{"formula": "NdNiAl", "sg": "P-62m", "xc": "DFT-r2SCAN", "shear modulus of elasticity [GPa]": 37, "elastic modulus (E) [GPa]": 97}
{"formula": "NaCr4Tc(CO)20(C2HNF2)3(CN)F2", "sg": "P1", "xc": "r2SCAN+rVV10", "shear modulus of elasticity [GPa]": 5, "elastic modulus (E) [GPa]": 12}
{"formula": "AsBi7CuNi3O24", "sg": "Cmme", "xc": "r2SCAN+U", "shear modulus of elasticity [GPa]": 70, "elastic modulus (E) [GPa]": 183}
{"formula": "AsInTe2Zr2", "sg": "P-3m1", "xc": "r2SCAN+rVV10", "shear modulus of elasticity [GPa]": 34, "elastic modulus (E) [GPa]": 86}
{"formula": "CdZn7P16", "sg": "C2", "xc": "DFT-r2SCAN", "shear modulus of elasticity [GPa]": 45, "elastic modulus (E) [GPa]": 112}
{"formula": "tetragonal CuO4Rh2", "xc": "DFT-r2SCAN", "shear modulus of elasticity [GPa]": 48, "elastic modulus (E) [GPa]": 131}
{"formula": "Cr2Li4O10Si3", "sg": "C2/c", "xc": "r2SCAN+U", "shear modulus of elasticity [GPa]": 51, "elastic modulus (E) [GPa]": 126}
{"formula": "Sr3In2O5Cl2", "sg": "Cmc21", "xc": "r2SCAN+rVV10", "shear modulus of elasticity [GPa]": 37, "elastic modulus (E) [GPa]": 97}
{"formula": "Si2O3Se", "sg": "Ima2", "xc": "DFT-r2SCAN", "shear modulus of elasticity [GPa]": 26, "elastic modulus (E) [GPa]": 58}
{"formula": "tantalum nitride", "sg": "P6_3/mmc", "xc": "DFT-r2SCAN", "shear modulus of elasticity [GPa]": 249, "elastic modulus (E) [GPa]": 608, "experimental value": "TaN (hexagonal): Young's modulus = 590 GPa"}
{"formula": "Co4SnS8", "sg": "F-43m", "xc": "DFT-r2SCAN", "shear modulus of elasticity [GPa]": 40, "elastic modulus (E) [GPa]": 104}
{"formula": "FeB-type CuY", "xc": "DFT-r2SCAN", "shear modulus of elasticity [GPa]": 26, "elastic modulus (E) [GPa]": 68}
{"formula": "alpha-magnesium sulfate", "xc": "DFT-r2SCAN", "shear modulus of elasticity [GPa]": 56, "elastic modulus (E) [GPa]": 134}
{"formula": "N7O2Zr8", "sg": "R-3m", "xc": "DFT-r2SCAN", "shear modulus of elasticity [GPa]": 107, "elastic modulus (E) [GPa]": 263}
{"formula": "Al13LiNa2Te20", "sg": "P1", "xc": "DFT-r2SCAN", "shear modulus of elasticity [GPa]": 14, "elastic modulus (E) [GPa]": 33}
{"formula": "BaPdSi", "sg": "P2_13", "xc": "DFT-r2SCAN", "shear modulus of elasticity [GPa]": 27, "elastic modulus (E) [GPa]": 71}